compound; space group; case; method; remark; result
NiGe; P213; -; AM05; -; density of states within about 0.2 eV of the Fermi energy 0.420 states/eV per atom
ScHfRuPt; F-43m; -; DFT (PBEsol); -; "density of states within about 0.2 eV of the Fermi energy 0.716 states/eV per atom; avg. Fermi velocity vF 4.694 10⁵ m/s; Drude ħω_p (rms average over x, y and z) 5.410 eV; direction-averaged ρλ 9.533 10⁻¹⁶ Ω m²"
In3B2As4Sb; R3m; -; DFT (PBEsol); doubtful; density of states within about 0.2 eV of the Fermi energy 0.099 states/eV per atom
Cu2ZnPbSe4; I-4; -; r2SCAN-L; -; density of states within about 0.2 eV of the Fermi energy 0.317 states/eV per atom
Ti2PtN; R-3m; -; DFT (PBEsol); -; "density of states within about 0.2 eV of the Fermi energy 0.569 states/eV per atom; avg. Fermi velocity vF 3.454 10⁵ m/s; VRH shear modulus G 104.1 GPa; polycrystalline Young's modulus (Hill) 271.9 GPa; elastic tensor component C11 384.4 GPa; elastic tensor component C12 139.7 GPa"
Ge2Sn4SiC; Amm2; -; WC; -; density of states within about 0.2 eV of the Fermi energy 0.203 states/eV per atom
TiAl2; Cmmm; ε_biax = -1% in the (100) plane; MS-B86bl; -; "density of states within about 0.2 eV of the Fermi energy 0.429 states/eV per atom; elastic strain energy 2.441 meV per atom; average in-plane normal stress (+ tensile, − compressive) -2.398 GPa"
SrPbCu2O2S2; P3m1; -; optB88-vdW; -; density of states within about 0.2 eV of the Fermi energy 0.833 states/eV per atom
CaZn2Ge2; C2/m; fixed SrZn2Ge2 cell; HSE12s; -; density of states within about 0.2 eV of the Fermi energy 0.103 states/eV per atom
Cu2HgSnSe2Te2; Fmm2; +0.5% [010] uniaxial strain; DFT (PBEsol); -; "density of states within about 0.2 eV of the Fermi energy 0.109 states/eV per atom; elastic strain energy 0.118 meV per atom; σ_uniaxial (tensile > 0) 0.257 GPa"
lanthanum monogermanide (LaGe); Pnma; -; DFT (PBEsol); -; "density of states within about 0.2 eV of the Fermi energy 0.862 states/eV per atom; VRH shear modulus G 41.01 GPa; polycrystalline Young's modulus (Hill) 103.1 GPa; polycrystalline Poisson's ratio ν (Hill average) 0.257; longitudinal acoustic velocity (polycrystalline average) 4.298 km/s; aggregate shear-wave velocity VS 2.459 km/s"
ScHfAl; P4/nmm; fixed ScHfSn cell; HSEsol+SOC; -; density of states within about 0.2 eV of the Fermi energy 0.690 states/eV per atom
Zr2NbN3; P-3m1; -; rev-vdW-DF2; -; density of states within about 0.2 eV of the Fermi energy 0.358 states/eV per atom
Pt4AgTiCu4; Pmmm; under an applied pressure of 20 GPa; r2SCAN+rVV10; -; density of states within about 0.2 eV of the Fermi energy 0.451 states/eV per atom
MoMnFeAl; P4mm; ε_biax = +2.4% in the (100) plane; LAK; -; "density of states within about 0.2 eV of the Fermi energy 0.333 states/eV per atom; avg. Fermi velocity vF 2.819 10⁵ m/s; elastic strain energy 19.93 meV per atom; average in-plane normal stress (+ tensile, − compressive) 9.747 GPa"
TiCuAl; Immm; -; vdW-DF3-opt2; -; density of states within about 0.2 eV of the Fermi energy 0.974 states/eV per atom